Calculated properties

(101)-oriented alpha-cristobalite SiO2 with 4.9 Q3 Si-OH surface sites per nm², band of the C-H stretch of CH bonded to two C and O (one mode per cell) at the reacting site after the step O-HfCl3* + iPrOH → O-HfCl2(OiPr)* + HCl (earlier: HfCl4 binds at O-H and loses Cl as HCl), 1.6 nm² cell
functional: r²SCAN+rVV10
remark: such values missed their lab check in r2SCAN+rVV10; the product may have lower forms
harmonic wavenumber: 2997 cm⁻¹
anharmonic wavenumber ν̃_anh (Morse approximation): 2863 cm⁻¹
harmonic wavenumber with deuterium substituted for hydrogen: 2207 cm⁻¹